First-principles data

- Li₂NbBiO₆ (space group R3): GGA-PBE atomic volume 12.3 Å³ per atom
- HfSe (space group P-6m2): SevenNet-l3i5 (machine-learned potential) ΔH_f -1.16 eV/atom
- TiGeN2O (space group Cc): GGA-PBEsol atomic volume 15.5 Å³ per atom
- (010) Ge₂BiSbTe₅ surface (space group Cm), thickness t = 6.1 Å: r²SCAN electron affinity 3.65 eV
- NiAgCu2 (space group P21/m), (010) surface, 6.6 Å film: r2SCAN+rVV10 (remark: doubtful) DOS near E_F (about ±0.2 eV) 0.522 states/eV per atom
- MgO (space group Fm-3m): SevenNet-l3i5 (machine-learned potential) bulk modulus 134 GPa; vs experimental value: bulk modulus 160 GPa (periclase, isothermal)
- Sn2GeSi9 (space group P31m): GGA-PBE (remark: doubtful: the gap is so narrow that the bands may be inverted) electron effective mass 0.30 mₑ
- Sn₃SiO₈ (space group Cmmm), neutral oxygen monovacancy (next to 1 Si), supercell size: 24 atoms, reference: pure elements: GGA-PBEsol (remark: doubtful: it includes the strain energy of another functional's geometry) defect formation enthalpy ΔH_f 3.97 eV
- BaFe₂Al₉ (space group P6/mmm), neutral interstitial aluminum, supercell of 24 atoms: revTPSS DOS near E_F (about ±0.4 eV) 0.449 states/eV per atom
- LiCl (space group Immm), neutral interstitial chlorine, 54-atom supercell at +1.5% equibiaxial strain parallel to (110), Cl-rich growth conditions: SevenNet-0+D3(BJ) (machine-learned potential) defect formation enthalpy ΔH_f 2.16 eV
- NbWSe₄ (space group P-6m2), neutral selenium monovacancy (next to 3 Nb), supercell of 24 atoms: GGA-PBE DOS near E_F (about ±0.4 eV) 0.276 states/eV per atom
- Ga₃ScAl₂N₆ (space group P31m), neutral scandium on the aluminum site, supercell of 36 atoms: GGA-PBEsol computed largest energy gap near the Fermi level 2.630 eV, computed energy gap between occupied and unoccupied states 2.630 eV